CrMnOsGa in F-43m
functional: DFT-r2SCAN
magnetic moment per atom: 0.02 Bohr magnetons per atom

Ga₂ZnGeAs₄ in I4̄
functional: DFT-r2SCAN
magnetic moment per atom: 0.00 Bohr magnetons per atom

Mn₂Si₂P in P4̄c2
functional: DFT-PBE
magnetic moment per atom: 0.20 Bohr magnetons per atom

Ga₈Eu₃ in Immm
functional: DFT-r2SCAN
magnetic moment per atom: 1.91 Bohr magnetons per atom

AlRu₂Ce in Fm3̄m
functional: DFT-r2SCAN
magnetic moment per atom: 0.00 Bohr magnetons per atom

SnSc₂F₈ in P4/nmm
functional: r2SCAN+rVV10
magnetic moment per atom: 0.00 Bohr magnetons per atom

V₂NiTe₂O₁₀ in P1̄
functional: r2SCAN+U
magnetic moment per atom: 0.00 Bohr magnetons per atom

ZnGeN2 in I-42d
functional: r2SCAN+rVV10
magnetic moment per atom: 0.00 Bohr magnetons per atom

Ni₂NaP in P6₃/mmc
functional: DFT-r2SCAN
magnetic moment per atom: 0.00 Bohr magnetons per atom

Rh₇Sc₈ in Pm3̄m
functional: DFT-PBE
magnetic moment per atom: 0.00 Bohr magnetons per atom

LiBC in P6₃/mmc
functional: DFT-PBE
magnetic moment per atom: 0.00 Bohr magnetons per atom

Pb₂Cs₂S₃ in R3̄m
functional: DFT-r2SCAN
magnetic moment per atom: 0.00 Bohr magnetons per atom

HfMoO4(TeO3) in P21/m
functional: r2SCAN+D4
magnetic moment per atom: 0.00 Bohr magnetons per atom

PtO2 in Pa-3
functional: HSE06+D3
magnetic moment per atom: 0.00 Bohr magnetons per atom

MoCoCl₅ in Cmcm
functional: r2SCAN+U
magnetic moment per atom: 0.00 Bohr magnetons per atom

PtNiSi₂S₂ in P2₁
functional: DFT-r2SCAN
magnetic moment per atom: 0.00 Bohr magnetons per atom

Cu₂RaO₄ in Cmmm
functional: DFT-r2SCAN
magnetic moment per atom: 0.00 Bohr magnetons per atom

Ni₈Y₂B₂H₃ in P6mm
functional: DFT-PBE
magnetic moment per atom: 0.00 Bohr magnetons per atom

Ag₄P₂O₇ in Fmm2
functional: DFT-r2SCAN
magnetic moment per atom: 0.00 Bohr magnetons per atom

MnCs₂I₄ in P2₁/m
functional: r2SCAN+rVV10
magnetic moment per atom: 0.00 Bohr magnetons per atom

Cs2Te in I41/amd
functional: DFT-PBE
magnetic moment per atom: 0.00 Bohr magnetons per atom

ordered Zr₁.₅Ti₀.₅Cu in P4mm
functional: DFT-r2SCAN
magnetic moment per atom: 0.00 Bohr magnetons per atom

NbO2F in P6/mmm
functional: DFT-r2SCAN
magnetic moment per atom: 0.00 Bohr magnetons per atom

Ti₃Fe₂Mn₃O₁₂ in P1
functional: r2SCAN+U
magnetic moment per atom: 0.00 Bohr magnetons per atom

CaNi4Mn3O8 in R-3m
functional: DFT-r2SCAN
magnetic moment per atom: 0.31 Bohr magnetons per atom

AuOCl in R3̄
functional: DFT-r2SCAN
magnetic moment per atom: 0.00 Bohr magnetons per atom

Ta₂LaRbO₇ in P4/mmm
functional: r2SCAN+rVV10
magnetic moment per atom: 0.00 Bohr magnetons per atom

VKF₄ in Pnma
functional: r2SCAN+U
magnetic moment per atom: 0.00 Bohr magnetons per atom

MoIn₂O₄ in C2/c
functional: DFT-PBE
magnetic moment per atom: 0.00 Bohr magnetons per atom

Y3SiTe6 in Cccm
functional: DFT-r2SCAN
magnetic moment per atom: 0.00 Bohr magnetons per atom

KAgF3 in Pnma
functional: DFT-PBE
magnetic moment per atom: 0.00 Bohr magnetons per atom

CsCl-type GaRu
functional: DFT-PBE
magnetic moment per atom: 0.00 Bohr magnetons per atom